Q: What does PBEsol on HSE06 geometries give for an oxygen–hafnium divacancy (Vac_O–Vac_Hf) in ferroelectric orthorhombic hafnium oxide (charge -3, spin 1/2, on the O site with 3 Hf at a mean 2.10 Å, about C1 symmetry, nucleus: O with 4 Hf at 2.07 to 2.25 Å, 5.41 Å from the atom with the most spin) (remark: the electron may be partly the host's own)?
A: The Fermi contact hyperfine coupling a_iso of ¹⁷O is -15.4 MHz, the A_dip(¹⁷O) (A∥ = A_iso + 2A_dip) is -1.90 MHz, the eQV_zz/h at the ¹⁷O nucleus is -1.20 MHz and the local spin population from Voronoi analysis is 0.015 electrons.

Task: estimate the PBEsol on HSE06 geometries result for a defect pair of a fluorine interstitial defect and substitutional germanium on the silicon site (Fᵢ–Ge_Si) in quartz (silica) (space group P3₂21) (charge 0, spin 1/2, about C1 symmetry, nucleus: O with 2 Si at 1.60 to 1.63 Å, 2.45 Å from the atom with the most spin) (remark: HSE06, which gave the structure, may spread the hole too far).
Answer: Fermi contact hyperfine coupling a_iso of ¹⁷O 0.63 MHz, A_dip(¹⁷O) (A∥ = A_iso + 2A_dip) -9.94 MHz, eQV_zz/h at the ¹⁷O nucleus -4.52 MHz and local spin population from Voronoi analysis 0.057 electrons

Q: What does DD-PBE0 on HSE06 geometries give for an iron interstitial defect (Feᵢ) in sapphire (alumina) (charge +1, spin 3/2, about Ci symmetry, nucleus: O with 4 Al at 1.88 to 2.04 Å and 1 Fe at 2.06 Å, 2.06 Å from the atom with the most spin, mean of 4 alike)?
A: The Fermi contact hyperfine coupling a_iso of ¹⁷O is -12.8 MHz, the A_dip(¹⁷O) (A∥ = A_iso + 2A_dip) is -2.32 MHz, the eQV_zz/h at the ¹⁷O nucleus is 1.62 MHz and the local spin population from Voronoi analysis is 0.039 electrons.